Computed values

formula & space group & theory & remark & heat of formation [eV atom⁻¹] \\
\hline
CuC2N2Se2 & P-1 & r²SCAN+D4 & doubtful: it includes the strain energy of another functional's geometry & 0.3 \\